Calculated properties

## YScAlN3 (P3m1, no. 156), +1.6% [1-100] uniaxial strain
r²SCAN results
volume per atom: 11.5 Å3/atom

## CaPdGe (P6_3/mmc, no. 194)
r²SCAN+SOC results
volume per atom: 20.9 Å3/atom

## ZrS2Br2 (C2/m, no. 12), +1% (001) biaxial strain
HSE06+D3 results
volume per atom: 27.6 Å3/atom

## Al3GaSb2Bi2 (Fmm2, no. 42)
GGA-PBEsol results
volume per atom: 30.4 Å3/atom

## pyrite-type SiN2, -1.2% (001) biaxial strain
MACE-MPA-0 (machine-learned potential) results
volume per atom: 7.3 Å3/atom

## In2Au4SbBi (Fmmm)
GGA-PBEsol results
volume per atom: 23.1 Å3/atom

## Sr2IrCu (R3m)
optB88-vdW results
volume per atom: 30.1 Å3/atom

## Pd3Al (Immm)
r²SCAN results
volume per atom: 14.6 Å3/atom

## BaSrAgBi (F-43m, no. 216), at a pressure of 2 GPa
PET-OMat-S (machine-learned potential) results
volume per atom: 33.7 Å3/atom

## SbSO (I4/mmm, no. 139), +1% [110] uniaxial strain
r²SCAN results
volume per atom: 17.6 Å3/atom

## Sr2Ir2ZnCd3 (Pm, no. 6)
HSE results
volume per atom: 24.9 Å3/atom

## ZnTiF6 (R-3, no. 148)
optB88-vdW results
volume per atom: 12.5 Å3/atom

## Sn3PbS2Se2 (C2/m, no. 12)
MACE-MPA-0 (machine-learned potential) results
volume per atom: 27.0 Å3/atom

## Al6PAs2Sb3 (P3m1, no. 156), -1.5% (0001) biaxial strain
PET-OMat-S (machine-learned potential) results
volume per atom: 25.7 Å3/atom

## SrTe (P6_3/mmc, no. 194), at a pressure of 3 GPa
r²SCAN+D3(BJ) results
volume per atom: 34.8 Å3/atom

## Y6MoO12 (R-3, no. 148), +3% [11-20] uniaxial strain
PET-MAD-S 1.6 (machine-learned potential) results
volume per atom: 13.6 Å3/atom